Crystal  Symmetry  Case  Method  Remark  Result
tetragonal Ti4MoCo3  P4/mmm, #123  (110) surface, 6.4 Å film  HSE12  -  calculated band-gap energy 0.00 eV
Y3Fe2Ge7  P2/m  Sb substituting for Ge (site 4 of 4), 1 in 14  PET-OMAD-S (machine-learned potential)  -  ΔE_sub 0.54 eV
rhombohedral La5As4Bi  R-3m, #166  (11-20) surface, 4.4 Å film  r²SCAN  -  CBM depth below vacuum 2.61 eV
CoPtNi2  I4/mmm  (100) surface, 7.2 Å film  PBEsol+DMFT  -  maximum dynamically screened moment of a d shell in the paramagnetic state 1.834 μ_B; largest equal-time local magnetic moment of any d shell 1.955 μ_B
Ru2Co3NiAl6  Pmmm  neutral C interstitial, 24-atom cell, from the pure elements  HSE06  doubtful: it includes the strain energy of another functional's geometry  energy of formation 2.00 eV
trigonal CdZn5O6  P31m, #157  neutral O vacancy defect (Vac_O) (site 3 of 3), 36-atom cell  B1WC  -  calculated largest eigenvalue gap in the neighborhood of the Fermi level 2.294 eV; calculated energy gap between occupied and unoccupied states 2.294 eV
SnGe7  P-4m2  neutral Ge vacancy (site 2 of 4), 32-atom cell, Ge-rich  LDA  doubtful: it includes the strain energy of another functional's geometry  energy of formation 2.19 eV
orthorhombic Ti6TaCo5  Immm, #71  neutral Ti vacancy defect (Vac_Ti) (next to 7 Co, 1 Ta and 6 Ti), 24-atom cell  PBEsol  -  electronic density of states near the Fermi level (within about 0.4 eV) 1.037 states/eV per atom; spin polarisation near the Fermi level 2.96 %; maximum local spin moment 0.363 μ_B
CaTiSb2  R3m  Sc substituting for Ca, 1 in 7  r²SCAN  -  ΔE_sub 0.52 eV
hexagonal SrRh4Ga6  P-6m2, #187  neutral H interstitial (H_i), 33-atom cell  PBEsol  -  electronic density of states near the Fermi level (within about 0.4 eV) 0.404 states/eV per atom
Sc6Ag5Cu  Immm  neutral O interstitial, 24-atom cell, from the pure elements  N12  doubtful: it includes the strain energy of another functional's geometry  energy of formation -4.42 eV
Zr2SSe3  Pmn21  sheet, 4 layers  HSEsol  doubtful  CBM depth below vacuum 5.12 eV
rhombohedral CoPdGe2Si2  R3m, #160  In incorporated on the Si sublattice (In_Si) (4-fold site), 1 in 8  SG4  doubtful: it includes the strain energy of another functional's geometry  ΔE_sub 0.59 eV
rhombohedral Cs5CuBi2  R-3m, #166  neutral Bi-on-Cu antisite defect (Bi_Cu), 32-atom cell  r2SCAN+D4  -  net magnetic moment of the simulation cell (spin only) 2 μ_B; maximum local spin moment 0.368 μ_B
alpha-NbPt3  -  Au incorporated on the Pt sublattice (Au_Pt) (site 2 of 2), 1 in 24  LDA  doubtful: it includes the strain energy of another functional's geometry  ΔE_sub 0.83 eV
trigonal SiBiTe3  P-31m, #162  two-dimensional crystal, 2 layers  SevenNet-0+D3(BJ) (machine-learned potential)  -  cleavage energy 0.32 J m-2
Cu2CrS4  -  Au incorporated on the Cu sublattice (Au_Cu) in a sheet, 1 in 8  HSE06  -  valence band maximum below the vacuum level 5.79 eV
tetragonal VCuGa2  P4/mmm, #123  neutral Ga vacancy defect (Va_Ga), 32-atom cell, from the pure elements  PBEsol  doubtful  energy of formation 1.80 eV
MgZn2  C2/c  (001) surface, 12.1 Å film  r²SCAN  -  electronic density of states near the Fermi level (within about 0.2 eV) 0.254 states/eV per atom
tetragonal Cs2GeF2Cl4  I4/mmm, #139  Al incorporated on the Ge sublattice (Al_Ge), 1 in 4  DD-PBE0  doubtful: the k-mesh, or the interpolation on it, may be too coarse  calculated largest eigenvalue gap in the neighborhood of the Fermi level 4.845 eV
tetragonal WRh6Sn  P4/mmm, #123  Ti incorporated on the W sublattice (Ti_W), 1 in 4  PBEsol  -  electronic density of states near the Fermi level (within about 0.4 eV) 0.738 states/eV per atom
tetragonal BaPtGe3  I4mm, #107  Ga incorporated on the Ge sublattice (Ga_Ge) (5-fold site), 1 in 15  PET-OMat-S (machine-learned potential)  -  ΔE_sub 0.05 eV
orthorhombic Ta5Mo  Cmmm, #65  -  PET-OMAD-S (machine-learned potential)  -  θD from the mean sound velocity 183.7 K
orthorhombic W3Mo13  Amm2, #38  neutral Mo-on-W antisite defect (Mo_W) (next to 7 Mo and 1 W), 32-atom cell, Mo-rich  r²SCAN  -  energy of formation 0.00 eV